With BEEF-vdW, we obtain for Mg4NiCu (space group I422) a mean atomic volume of 17.9 Å³ per atom.
Calculations on BaPb2SnTe4 (space group P4/mmm) with r2SCAN+rVV10 yield an E_f of -0.79 eV per atom.
Calculations on Zr2PdAl3 (space group R-3m) (+3% uniaxial strain along [1-100], other dimensions held) with optB88-vdW yield a density of states within about 0.2 eV of the Fermi energy of 1.047 states/eV per atom, an E_strained − E_unstrained of 10.01 meV atom⁻¹ and an axial stress under uniaxial loading (tensile positive) of 5.822 GPa.
Calculations on Ba2PtO4 (space group Cmmm) with hybrid DFT (HSE06) yield a density of 6.583 g/cc, an average nearest-neighbor distance ⟨dNN⟩ of 2.231 angstrom, a unit-cell edge length a of 7.982 angstrom, a unit-cell edge length b of 10.00 angstrom, a lattice parameter c of 3.373 angstrom and an avg. NN distance at the Ba site (6 neighbors) of 2.636 angstrom.
With DFT (r2SCAN), we obtain for AgNa2LaI6 (space group R3) (remark: doubtful) a hole effective mass (harmonic mean over directions) of 1.619 mₑ.
With Hartree-Fock+SOC, we obtain for LiRhF4 (space group Cmmm) (+2.4% uniaxial strain along [010]) an E_strained − E_unstrained of 0.559 meV atom⁻¹ and an axial stress under uniaxial loading (tensile positive) of 0.606 GPa.
With DFT (r2SCAN), we obtain for TiRu2Pt2Al3 (space group P4mm) an E_f of -0.95 eV per atom.
Calculations on CdHg2S3 (space group P3m1) with hybrid DFT (HSE06) (remark: doubtful: it includes the strain energy of another functional's geometry) yield an E_f of -0.39 eV per atom.
With DD-PBE0, we obtain for Rb2ThCl4IBr (space group Cm) a computed Eg (direct) of 7.144 eV.
Calculations on TlMgScI2Br4 (space group C2) with PET-OMAD-S+D3(BJ) (machine-learned potential) yield a frequency of the lowest Γ-point optical mode (negative values denote imaginary frequencies) of 23.13 cm-1.
Calculations on GaBNSb (space group Pmc21) with DFT (LDA) yield a mean atomic volume of 15.7 Å³ per atom.
With DFT (PBEsol), we obtain for Mg2CdHgTe4 (space group P3m1) (+2% biaxial strain in the (0001) plane) an E_strained − E_unstrained of 5.533 meV atom⁻¹ and an average in-plane stress (tensile positive) of 1.286 GPa.
Calculations on K4HClBr2 (space group P2/m) ((001)-plane biaxial strain: +1.5%) with DFT (r2SCAN) yield a unit-cell edge length a of 7.882 angstrom, a unit-cell edge length b of 4.552 angstrom, a lattice parameter c of 7.704 angstrom, a density of 2.252 g/cc, an average nearest-neighbor distance ⟨dNN⟩ of 3.129 angstrom and a shortest bond length from Cl to its first coordination sphere of 3.145 angstrom.
Calculations on Zn3SSe2 (space group Cc) with PET-OMAD-S (machine-learned potential) yield a mean atomic volume of 21.3 Å³ per atom.
With hybrid DFT (HSE06), we obtain for Ba2LaRuO6 (space group R-3) (+1% uniaxial strain along [0001]) (remark: not the ground state; without LO-TO splitting) a top zone-centre optical mode of 759 cm-1.
With r2SCAN+D4, we obtain for Lu2O2Te (space group P-3m1) ((10-10)-plane biaxial strain: +0.5%) an E_strained − E_unstrained of 0.610 meV atom⁻¹ and an average in-plane stress (tensile positive) of 1.097 GPa.